Calculated properties

Au4Ag2Pd (space group No. 65) by r²SCAN -> ratio of absorption cross-section to particle volume for a small sphere suspended in water at wavelengths of 400 to 700 nm 28 μm²/μm³, ratio of absorption cross-section to particle volume for a small sphere suspended in water at wavelengths of 700 to 1350 nm 3.4 μm²/μm³